Computed values

Task: estimate the HSE06 hybrid DFT result for La₄PdO₇ in C2/m, No. 12.
Answer: theoretical min. direct gap 2.51 eV and theoretical electronic band gap E_g with SOC included 2.18 eV

Q: What does r2SCAN meta-GGA give for dicalcium nitride (Ca₂N) in Fd3̄m, No. 227?
A: The spectral position of the reflectivity minimum is 420 nm and the minimum reflectance of the dip is 16 %.